Calculated properties

Q: What does r²SCAN give for intermetallic Tb₂Au₂Sn (space group P4/mbm)?
A: The ρλ product along the least favorable axis is 35.0 ×10⁻¹⁶ Ω m².

Q: What does r²SCAN give for the barium thulium rhenium oxide Ba₂TmReO₆ (space group Fm3̄m)?
A: The bulk-to-shear modulus ratio is 2.17, the longitudinal speed of sound is 5.58 km s⁻¹, the shear wave velocity is 2.98 km s⁻¹, the average sound velocity is 3.33 km s⁻¹, the Debye temp. is 407 K and the amorphous limit of the lattice thermal conductivity is 1.1 W/(m·K).